Simulation summary

MgScSe2 (P-3m1), neutral selenium self-interstitial (Se_i), relative to the pure elements, supercell of 36 atoms / PET-OMAD-S (machine-learned potential) / defect formation energy: 1.76 eV
Ti2Ru3RhAl2 (Pmm2), neutral ruthenium monovacancy (V_Ru) (next to 2 Al and 6 Ti), relative to the pure elements, supercell of 32 atoms / SevenNet-l3i5 (machine-learned potential) / defect formation energy: 2.73 eV
Si7CGe6 (R3), neutral fluorine in an interstitial position (F_i), relative to the pure elements, supercell of 28 atoms / WC (remark: doubtful: it includes the strain energy of another functional's geometry) / defect formation energy: -1.69 eV
Ca3Bi2Sb (P-31m), neutral bismuth monovacancy (V_Bi), relative to the pure elements, supercell of 36 atoms / DFT (PBEsol) (remark: doubtful) / defect formation energy: 0.91 eV
CdInGaO4 (Cm), neutral cadmium monovacancy (V_Cd), relative to the pure elements, supercell of 28 atoms / hybrid DFT (HSE06) (remark: doubtful: it includes the strain energy of another functional's geometry) / defect formation energy: 5.94 eV
Ti6Al2O (Fm-3m), neutral oxygen monovacancy (V_O), relative to the pure elements, supercell of 36 atoms / MACE-MPA-0 (machine-learned potential) / defect formation energy: 5.53 eV
ZrMnRh2 (Fm-3m), neutral rhodium-on-zirconium antisite (Rh_Zr), relative to the pure elements, supercell of 32 atoms / r²SCAN+rVV10 / defect formation energy: 2.57 eV
HfZr3WC5 (R3m), neutral carbon monovacancy (V_C) (site 4 of 5), relative to the pure elements, supercell of 30 atoms / DFT (r2SCAN) / defect formation energy: -0.17 eV
Cd3In2GeO8 (Cm), neutral Cd-on-In antisite (6-fold site), 28-atom cell, from the pure elements / DFT (PBEsol) / defect formation energy: 2.81 eV
Ga2AlAs3 (Cc), neutral Al interstitial, 48-atom cell, from the pure elements / PET-MAD-S 1.6+D3(BJ) (machine-learned potential) / defect formation energy: 2.11 eV
Cs2GeSe4 (P-1), neutral selenium-on-germanium antisite (Se_Ge), relative to the pure elements, supercell of 28 atoms / DFT (r2SCAN) / defect formation energy: 2.14 eV
Cu4Ga3AlO8 (P2/m), neutral gallium monovacancy (V_Ga) (site 1 of 3), relative to the pure elements, supercell of 32 atoms / r²SCAN+D3(BJ) / defect formation energy: 7.27 eV
CoCuAl3 (R3m), neutral aluminum monovacancy (V_Al) (next to 3 Co), relative to the pure elements, supercell of 35 atoms / SevenNet-l3i5 (machine-learned potential) / defect formation energy: 1.33 eV
YRuGa (P-6m2), neutral ruthenium monovacancy (V_Ru), relative to the pure elements, supercell of 36 atoms / hybrid DFT (HSE06) (remark: doubtful: it includes the strain energy of another functional's geometry) / defect formation energy: 1.09 eV
FeTa2S6 (C2/m), neutral S vacancy (site 2 of 3), 27-atom cell, from the pure elements / MACE-MPA-0 (machine-learned potential) (remark: doubtful: it includes the strain energy of another functional's geometry) / defect formation energy: 1.80 eV
CoCl3, neutral chlorine monovacancy (V_Cl) in a sheet, supercell size: 32 atoms, chemical potential limit: Cl-rich / DFT (PBEsol) (remark: doubtful) / defect formation energy: 2.01 eV